Simulation summary

PET-OMAD-S (machine-learned potential) gives SiGeO4 [I-4] an alloy formation enthalpy from the I4̄2d parent compounds SiO₂ and GeO₂ of 11.98 meV atom⁻¹.